Computed values

## Pt2InBi2 intermetallic (P21/m)
DFT (r2SCAN) results
avg. Bader vol. (Pt): 24.0 Å^3
avg. Bader vol. (In): 19.1 Å^3
avg. Bader vol. (Bi): 29.2 Å^3

## barium tin germanide (Ba4Sn5Ge2) (P2/m)
DFT (r2SCAN) results
avg. Bader vol. (Ba): 30.2 Å^3
avg. Bader vol. (Sn): 38.5 Å^3
avg. Bader vol. (Ge): 30.6 Å^3

## ThRb2I2Cl4 (I4/mmm)
r2SCAN+rVV10 results
avg. Bader vol. (Rb): 31.8 Å^3
avg. Bader vol. (Th): 20.5 Å^3
avg. Bader vol. (I): 51.0 Å^3
avg. Bader vol. (Cl): 36.2 Å^3

## SrFe2B6 (Immm)
DFT (r2SCAN) results
avg. Bader vol. (Sr): 14.5 Å^3
avg. Bader vol. (Fe): 9.4 Å^3
avg. Bader vol. (B): 8.4 Å^3

## nickel manganese selenide (Ni3MnSe6) (R3)
DFT (r2SCAN) results
avg. Bader vol. (Ni): 10.9 Å^3
avg. Bader vol. (Mn): 10.7 Å^3
avg. Bader vol. (Se): 23.1 Å^3

## sodium calcium tantalum sulfide (Na3Ca2TaS6) (C2/m)
DFT (r2SCAN) results
avg. Bader vol. (Na): 9.4 Å^3
avg. Bader vol. (Ca): 13.0 Å^3
avg. Bader vol. (Ta): 12.1 Å^3
avg. Bader vol. (S): 32.3 Å^3

## MnCaSiO4 (Cmcm)
r2SCAN+U results
avg. Bader vol. (Ca): 11.4 Å^3
avg. Bader vol. (Mn): 12.1 Å^3
avg. Bader vol. (Si): 2.8 Å^3
avg. Bader vol. (O): 15.1 Å^3

## rubidium sodium lithium arsenide (RbNaLiAs) (R3m)
r2SCAN+rVV10 results
avg. Bader vol. (Rb): 37.0 Å^3
avg. Bader vol. (Na): 12.8 Å^3
avg. Bader vol. (Li): 4.6 Å^3
avg. Bader vol. (As): 65.2 Å^3

## Zr2Pt3Au3 intermetallic (R32)
DFT (r2SCAN) results
avg. Bader vol. (Zr): 12.8 Å^3
avg. Bader vol. (Pt): 19.5 Å^3
avg. Bader vol. (Au): 19.1 Å^3

## ScO2H2Cl (P21/m)
r2SCAN+rVV10 results
avg. Bader vol. (Sc): 8.7 Å^3
avg. Bader vol. (O): 12.4 Å^3
avg. Bader vol. (H): 2.0 Å^3
avg. Bader vol. (Cl): 24.7 Å^3

## strontium rhodium silicide (SrRh3Si2) (Imma)
DFT (r2SCAN) results
avg. Bader vol. (Sr): 17.0 Å^3
avg. Bader vol. (Rh): 19.2 Å^3
avg. Bader vol. (Si): 12.0 Å^3

## LaRuSb3 (Pbcm)
r2SCAN+rVV10 results
avg. Bader vol. (La): 22.7 Å^3
avg. Bader vol. (Ru): 18.2 Å^3
avg. Bader vol. (Sb): 27.8 Å^3

## TbRhSn intermetallic (P-62m)
DFT (r2SCAN) results
avg. Bader vol. (Tb): 16.8 Å^3
avg. Bader vol. (Rh): 23.1 Å^3
avg. Bader vol. (Sn): 23.0 Å^3

## thallium magnesium bromide (Tl4MgBr6) (P4/mnc)
r2SCAN+rVV10 results
avg. Bader vol. (Tl): 29.7 Å^3
avg. Bader vol. (Mg): 6.1 Å^3
avg. Bader vol. (Br): 35.6 Å^3

## ruthenium aluminum boride (Ru2AlB2) (I4/mmm)
DFT (r2SCAN) results
avg. Bader vol. (Ru): 17.4 Å^3
avg. Bader vol. (Al): 5.5 Å^3
avg. Bader vol. (B): 6.7 Å^3

## francium thallium bromide (Fr5TlBr6) (C2/m)
r2SCAN+rVV10 results
avg. Bader vol. (Fr): 45.8 Å^3
avg. Bader vol. (Tl): 35.9 Å^3
avg. Bader vol. (Br): 46.8 Å^3

## MnPO3F·2H2O (P-1)
r2SCAN+U+rVV10 results
avg. Bader vol. (Mn): 10.0 Å^3
avg. Bader vol. (H): 1.8 Å^3
avg. Bader vol. (P): 2.8 Å^3
avg. Bader vol. (O): 15.4 Å^3
avg. Bader vol. (F): 14.2 Å^3

## ZnSbO2Br (P21/m)
r2SCAN+rVV10 results
avg. Bader vol. (Zn): 11.1 Å^3
avg. Bader vol. (Sb): 19.4 Å^3
avg. Bader vol. (O): 13.5 Å^3
avg. Bader vol. (Br): 35.7 Å^3

## Ag2ZnGa5 intermetallic (C2/m)
DFT (r2SCAN) results
avg. Bader vol. (Ag): 18.7 Å^3
avg. Bader vol. (Zn): 15.2 Å^3
avg. Bader vol. (Ga): 16.9 Å^3

## C2H7I3N2O2 (P21/c)
r2SCAN+rVV10 results
avg. Bader vol. (C): 6.7 Å^3
avg. Bader vol. (H): 3.7 Å^3
avg. Bader vol. (O): 17.1 Å^3
avg. Bader vol. (N): 14.8 Å^3
avg. Bader vol. (I): 48.4 Å^3

## radium arsenide (RaAs) (P-62m)
r2SCAN+rVV10 results
avg. Bader vol. (Ra): 35.9 Å^3
avg. Bader vol. (As): 41.7 Å^3

## HfCuCsTe2Se (P21/m)
r2SCAN+rVV10 results
avg. Bader vol. (Cs): 37.6 Å^3
avg. Bader vol. (Cu): 15.1 Å^3
avg. Bader vol. (Hf): 14.1 Å^3
avg. Bader vol. (Te): 41.0 Å^3
avg. Bader vol. (Se): 31.6 Å^3

## Ba6UO8 (Fm-3m)
r2SCAN+U results
avg. Bader vol. (Ba): 27.0 Å^3
avg. Bader vol. (U): 15.5 Å^3
avg. Bader vol. (O): 18.4 Å^3

## cesium plutonium vanadium selenide (CsPuVSe4) (P21/m)
r2SCAN+rVV10 results
avg. Bader vol. (Cs): 38.7 Å^3
avg. Bader vol. (Pu): 21.7 Å^3
avg. Bader vol. (V): 11.0 Å^3
avg. Bader vol. (Se): 35.4 Å^3

## rubidium silver chloride (RbAg5Cl8) (P-1)
r2SCAN+rVV10 results
avg. Bader vol. (Rb): 29.1 Å^3
avg. Bader vol. (Ag): 17.9 Å^3
avg. Bader vol. (Cl): 26.7 Å^3

## radium silver americium selenide (RaAgAmSe3) (Cmcm)
r2SCAN+rVV10 results
avg. Bader vol. (Ag): 20.4 Å^3
avg. Bader vol. (Ra): 30.8 Å^3
avg. Bader vol. (Am): 20.9 Å^3
avg. Bader vol. (Se): 32.5 Å^3

## lanthanum cerium silicide (LaCeSi) (I4/mmm)
DFT (r2SCAN) results
avg. Bader vol. (La): 26.2 Å^3
avg. Bader vol. (Ce): 24.4 Å^3
avg. Bader vol. (Si): 32.3 Å^3

## orthorhombic MnP (Pnma)
DFT (r2SCAN) results
avg. Bader vol. (Mn): 9.5 Å^3
avg. Bader vol. (P): 15.1 Å^3

## EuSrSi2N4 (I-4)
DFT (r2SCAN) results
avg. Bader vol. (Sr): 16.1 Å^3
avg. Bader vol. (Eu): 17.8 Å^3
avg. Bader vol. (Si): 3.3 Å^3
avg. Bader vol. (N): 15.9 Å^3

## C12H4Br4O2 (P21/c)
r2SCAN+rVV10 results
avg. Bader vol. (C): 10.0 Å^3
avg. Bader vol. (H): 4.9 Å^3
avg. Bader vol. (O): 17.7 Å^3
avg. Bader vol. (Br): 34.1 Å^3

## YRhGe2 (R-3m)
DFT (r2SCAN) results
avg. Bader vol. (Y): 15.6 Å^3
avg. Bader vol. (Rh): 19.9 Å^3
avg. Bader vol. (Ge): 19.4 Å^3

## Sc3NiPt2In3 intermetallic (P-62m)
DFT (r2SCAN) results
avg. Bader vol. (Sc): 11.1 Å^3
avg. Bader vol. (Ni): 16.6 Å^3
avg. Bader vol. (Pt): 27.2 Å^3
avg. Bader vol. (In): 21.1 Å^3